Computed values

cubic Sn (110) in Pa-3, No. 205, film thickness 8.5 Å; LDA (remark: doubtful: the cells may differ in a second way, such as a distortion that only some of them made, so their differences needn't come from the stated change); work function 4.22 eV; vs observed: Sn (I41/amd): work function = 4.4 eV (clean surface in vacuum)
Mo3Al2C in P4132, (001) surface, 5.1 Å film; PBEsol; work function 4.29 eV